Calculated properties

Hf2TaNbV8 in R3m
functional: PET-MAD-S 1.6 (machine-learned potential)
enthalpy of formation: -0.01 eV/atom

In3Sb3Se4S2Te3, sheet
functional: PET-MAD-S 1.6 (machine-learned potential)
enthalpy of formation: -0.42 eV/atom

Ag2Tl2AsCl in Pmn21
functional: SevenNet-0 (machine-learned potential)
enthalpy of formation: -0.26 eV/atom

Ga3AlAs2PSb in Pm
functional: PBEsol
enthalpy of formation: -0.29 eV/atom

Ge3C in R3m
functional: PET-OMat-S (machine-learned potential)
enthalpy of formation: 0.55 eV/atom

SnGe in Pmna
functional: LDA
remark: doubtful: it includes the strain energy of another functional's geometry
enthalpy of formation: 0.06 eV/atom

ordered PbTe0.75Se0.25 in Pm-3m
functional: PBE
enthalpy of formation: -0.43 eV/atom

YOI in P4/nmm, sheet, thickness 1 layer
functional: LDA
enthalpy of formation: -3.23 eV/atom

HfWN2 in P-6m2
functional: r2SCAN
enthalpy of formation: -1.01 eV/atom

Zr2TiN3 in P-3m1
functional: PBEsol
enthalpy of formation: -1.93 eV/atom

Sn3PtSe7S in Cm
functional: PET-OMat-S (machine-learned potential)
enthalpy of formation: -0.37 eV/atom

MgSnO3 in Cm
functional: MACE-MPA-0 (machine-learned potential)
enthalpy of formation: -2.12 eV/atom

TaNbCN in P3m1
functional: r2SCAN
enthalpy of formation: -0.85 eV/atom

Na2CO3 in P63/mmc
functional: PBEsol+D3
enthalpy of formation: -1.86 eV/atom
experiment: Na2CO3 (C2/m): formation enthalpy -1133 kJ/mol (298 K)

ordered In0.625Ga0.125Al0.25Sb in Imm2
functional: PET-MAD-S 1.6 (machine-learned potential)
enthalpy of formation: -0.23 eV/atom

MgSn3O4 in Pmm2
functional: r²SCAN+D3(BJ)
enthalpy of formation: -1.69 eV/atom